Si6GeCSn4 (C2) | PBEsol | formation energy: 0.27 eV per atom
Sb4Se3Te3 (Pmn21) | HSE06@PBE (remark: doubtful: the k-points may have missed a band edge, or a crossing of bands) | computed energy gap: 0.63 eV; vs experiment: Sb2Se1.5Te1.5 (alloy): optical gap 0.09 eV (optical properties)
AlN, O dopant on a N site, under +2.4% of biaxial strain in the (0001) plane, 1 in 24 | r2SCAN+D3(BJ)-ATM | computed widest band gap in the vicinity of the Fermi level: 4.099 eV | computed E_gap (HOMO-LUMO): 0.000 eV; vs experiment: undoped AlN (wurtzite, P63mc): band gap 6.23 eV
ZrO2 (Pca21), (100) surface, 5.3 Å film | PBE | CBM depth below vacuum: 3.68 eV; vs experiment: ZrO2 (phase not stated): electron affinity 2.07 eV
FeNiB2 (P21/m), neutral B-site vacancy (site 2 of 2), 32-atom cell, from the pure elements | SevenNet-0 (machine-learned potential) | E_f: 0.56 eV
Ge11Si (P1), neutral Si-on-Ge antisite defect (site 3 of 11), 36-atom cell | GFN1-xTB (tight binding) | computed E_gap (HOMO-LUMO): 0.090 eV
GaAlN2 (P-4m2), (100) slab, 14.1 Å film | PBEsol | ionization energy: 5.73 eV
In3AlGa2P3As3 (Cm) | PBEsol | volume per atom: 24.0 Å³ per atom
SnGe (R-3m), (0001) slab, 21.2 Å film, hydrogen-capped | rVV10 | computed energy gap: 0.00 eV
HgZnS2 (R3m), (11-20) slab, 7.9 Å film | r2SCAN | CBM depth below vacuum: 4.38 eV
Ti6Ni7Ga16 (Fm-3m), neutral Ni-site vacancy (site 1 of 2), 29-atom cell, from the pure elements | PBEsol | E_f: 0.92 eV
CoPt (R-3m) | PBEsol | magnetic moment per atom: 1.07 μB per atom; vs experiment: CoPt (L1_0, P4/mmm): saturation moment per atom 0.95 μB (sample only partially ordered, neutron diffraction)